First-principles data

With PET-OMat-S (machine-learned potential), we obtain for In3GaAsSb3 in Cm (-0.75% uniaxial strain along [100]) an energy relative to the unstrained cell of 0.423 meV/atom and a uniaxial stress, positive in tension of -0.530 GPa.
With CHGNet 0.3.0 (machine-learned potential), we obtain for Ru5Pt3Ag2 in Cmmm (+3% uniaxial strain along [100]) (remark: doubtful: it relaxed to a cell whose proportions differ from the given one's by over 8%) an energy relative to the unstrained cell of 2.128 meV/atom and a uniaxial stress, positive in tension of 1.486 GPa.